DFT results

crystal & system & method & remark & centroid of the O K-edge absorption (over 528 to 548 eV, with 1 eV broadening, calibrated to ZnO's measured peak, mean over the 3 sites where it's bonded to 2 In and 1 Zn) [eV] & centroid of the O K-edge absorption (over 528 to 548 eV, with 1 eV broadening, calibrated to ZnO's measured peak, mean over the 6 sites where it's bonded to 1 In and 2 Zn) [eV] & shift of the onset of the O K-edge absorption (relative to the same atom without the defect, mean over 16 sites) [eV] & shift of the onset of the O K-edge absorption (relative to the same atom without the defect, lowest of 16 sites) [eV] & shift of the onset of the O K-edge absorption (relative to the same atom without the defect, highest of 16 sites) [eV] & scatter (1σ) of the shift of the onset of the O K-edge absorption (over 16 sites) [eV] \\
\hline
InGaZnO$_{4}$ in a low-density amorphous state at 4.75 g/cm³ & hydroxyl's O at interstitial H (charge +1) & r2SCAN with a full core hole & such values missed their lab check; a learned potential made the glass; some sites include a lasting rearrangement of the glass & 538.86 & 539.28 & 1.91 & 1.10 & 2.60 & 0.51 \\